| crystal | symmetry | system | theory | remark | result |
|---|---|---|---|---|---|
| Cr1 O3 | Ama2, #40 | Cl incorporated on the O sublattice (ClO) (site 3 of 3), 1 in every 24 substituted | rVV10 | - | net μ_spin per cell 1 μB; max. atomic spin moment ms 0.214 μB |
| Al3 B5 N8 | Cm, #8 | Ge incorporated on the Al sublattice (GeAl) (site 1 of 3), 1 in every 6 substituted | mBJ | - | net μ_spin per cell 1 μB; max. atomic spin moment ms 0.213 μB |
| HfZrSi2O8 | I-4m2 | Sb substituting for Si (site 2 of 2), 25% Sb | DFT (PBE) | doubtful | net μ_spin per cell 0.500 μB; max. atomic spin moment ms 0.109 μB |
| Ni1 O3 Sb1 | R3, #146 | neutral Sb monovacancy (VSb) (site 1 of 2), supercell size: 40 atoms | RPBE | doubtful | net μ_spin per cell 0.263 μB; max. atomic spin moment ms 1.481 μB |
| betaII-Li3VO4 | - | neutral Li monovacancy (v_Li) (site 1 of 2), supercell size: 32 atoms | r2SCAN meta-GGA | - | net μ_spin per cell 1 μB; max. atomic spin moment ms 0.191 μB |
| ordered Mg2Zr0.5Ti0.5O4 | C2/m, #12 | neutral Mg monovacancy (VMg) (4-fold site), supercell size: 28 atoms | DFT (PBEsol) | - | net μ_spin per cell 2 μB; max. atomic spin moment ms 0.701 μB |
| Hf2Si3C5 | P3m1 | N substituting for C (site 5 of 5), 1 in 15 | DFT (PBEsol) | doubtful: the moment doesn't fit the electron count, so bands are partly filled on this k-mesh | net μ_spin per cell 0.779 μB; max. atomic spin moment ms 0.075 μB |
| ordered Zn0.5Cd0.5Ga0.5Al1.5O4 | R3m, #160 | neutral Cd on the Al site (CdAl), supercell size: 28 atoms | r2SCAN meta-GGA | doubtful | net μ_spin per cell 0.103 μB; max. atomic spin moment ms 0.016 μB |
| F5 Si1 Y3 | P-62m, #189 | neutral Y monovacancy (VY), supercell size: 27 atoms | r2SCAN meta-GGA | doubtful | net μ_spin per cell 1 μB |
| brownmillerite Sr2In2O5 | - | P incorporated on the O sublattice (PO) (site 3 of 3), 10% P doping | r2SCAN+rVV10 | - | net μ_spin per cell 1 μB; max. atomic spin moment ms 0.336 μB |
| Ga2AlN3 | Imm2 | neutral Ga vacancy, 30-atom cell | DFT (PBE) | - | net μ_spin per cell 3 μB; max. atomic spin moment ms 0.708 μB |
| ordered InSb0.25P0.75 | P-43m, #215 | neutral In monovacancy (VIn), supercell size: 32 atoms | B3LYP | doubtful | net μ_spin per cell 0.000 μB; max. atomic spin moment ms 0.000 μB |
| α-MgSO4 | - | Cu incorporated on the Mg sublattice (CuMg), 25% Cu doping | DFT (PBE) | - | net μ_spin per cell 0.999 μB; max. atomic spin moment ms 0.650 μB |
| Bi1 I1 Se1 | Pnma, #62 | Pb incorporated on the Bi sublattice (PbBi), 1 in every 8 substituted | DFT (PBE) | doubtful: the moment doesn't fit the electron count, so bands are partly filled on this k-mesh | net μ_spin per cell 0.807 μB; max. atomic spin moment ms 0.073 μB |
| CuCrO2 | C2/m | neutral Cu vacancy, 32-atom cell | PW91 | doubtful: the moment doesn't fit the electron count, so bands are partly filled on this k-mesh | net μ_spin per cell 0.827 μB; max. atomic spin moment ms 2.598 μB |
| Al1 Lu1 O3 | Cm, #8 | neutral Al monovacancy (VAl) (4-fold site), supercell size: 30 atoms | LAK | - | net μ_spin per cell 3 μB; max. atomic spin moment ms 0.635 μB |
| fluorite-type SrCl2 | Fm-3m, #225 | S incorporated on the Cl sublattice (SCl), 1 in every 16 substituted | DFT (PBEsol) | - | net μ_spin per cell 1 μB; max. atomic spin moment ms 0.381 μB |
| F4 Pb1 | I4/mmm, #139 | neutral Pb monovacancy (VPb), supercell size: 25 atoms | PBE+D3(BJ) | - | net μ_spin per cell 4 μB; max. atomic spin moment ms 0.966 μB |
| C6 Si5 Sn1 | P3m1, #156 | N incorporated on the C sublattice (NC) (site 6 of 6), 1 in every 24 substituted | r2SCAN meta-GGA | doubtful | net μ_spin per cell 0.125 μB; max. atomic spin moment ms 0.007 μB |
| ordered Mg0.25Cd0.5Zn0.25S | P3m1, #156 | neutral Mg monovacancy (VMg), supercell size: 32 atoms | DFT (PBEsol) | doubtful: the moment doesn't fit the electron count, so bands are partly filled on this k-mesh | net μ_spin per cell 1.563 μB; max. atomic spin moment ms 0.207 μB |
| ordered GaP0.75As0.25 | R3m, #160 | Ge incorporated on the P sublattice (GeP) (site 1 of 3), 1 in every 12 substituted | DFT (PBEsol) | doubtful | net μ_spin per cell 0.428 μB; max. atomic spin moment ms 0.063 μB |
| In1 O7 Sc1 Si2 | C2, #5 | Cd incorporated on the In sublattice (CdIn), 1 in every 4 substituted | r2SCAN meta-GGA | - | net μ_spin per cell 1 μB; max. atomic spin moment ms 0.141 μB |
| Al1 Ga1 In1 Sb3 | P3m1, #156 | neutral F interstitial (F_i), supercell size: 24 atoms | DFT (PBE) | doubtful | net μ_spin per cell 0.443 μB; max. atomic spin moment ms 0.098 μB |
| 2H-AlN | - | neutral H interstitial (H_i), supercell size: 48 atoms | DFT (PBEsol) | - | net μ_spin per cell 0.999 μB; max. atomic spin moment ms 0.260 μB |